First-principles data

[HSE] InGe2Te (P-3m1, #164), carriers: both: minimum vertical separation between the two highest valence bands near the VBM (HSE06) = 0.24 eV, HSE06-calculated contrast of electron vs. hole directions = 78.4, HSE06 mean effective mass m* of the heavier charge carrier = 0.27 m₀
[rev-vdW-DF2] AcI2 (I4/mmm, #139): ρ = 7.00 g/cm3, energy relative to the most stable decomposition products = 12 meV/atom, density of states at the Fermi energy = 0.32 per eV per atom
[r²SCAN] LiKC12 (P6/mmm, #191): shear modulus = 94 GPa, elastic modulus (E) = 228 GPa
[r²SCAN] LiBrO3 (Pnma, #62): volume = 11.7 Å3/atom
[Boltzmann equation in PET-MAD, on a structure that the potential relaxed and DFT didn't] GaAuIr4Ta4HfGe4 (I-4, #82), temperature: 300: mean lattice thermal conductivity κL at room temperature (BTE, machine learning potential) = 11.48 W/m·K, largest eigenvalue of the κl tensor at room temperature (MLIP + BTE) = 12.20 W/m·K, smallest principal value of the MLIP-based BTE lattice thermal conductivity tensor at room temperature = 11.12 W/m·K, MLIP-based Boltzmann-transport lattice thermal conductivity anisotropy (highest/lowest direction) at room temperature = 1.10, average lattice thermal conductivity without isotope scattering at room temperature from the Boltzmann transport equation with a machine-learned interatomic potential = 11.57 W/m·K, phonon ⟨Γ/ω⟩ at room temperature (MLIP, BTE) = 0.41 %
[r2SCAN+rVV10] Si2TeS (P21, #4): formation energy from the elements = -0.24 eV atom⁻¹
[r²SCAN] HfGe (Cmcm, #63): lowest principal value of ρe-ph at room temperature from the r2SCAN functional = 23.30 μΩ·cm, resistivity ratio of the least conductive to the most conductive direction at the r2SCAN level = 1.38, r2SCAN electron-phonon resistivity at 77 K in the Ziman approximation = 4.60 μΩ·cm, phonon-limited (1/ρ)(dρ/dT) at room temperature from r2SCAN = 0.357 % per K, Drude relaxation time at room temperature (r2SCAN) = 12.9 fs, r2SCAN plasma frequency = 3.78 eV
[linear response in r2SCAN] Zr11N12 (P-3m1, #164), spin-orbit: if heavy: electron-phonon mass enhancement parameter λ = 0.71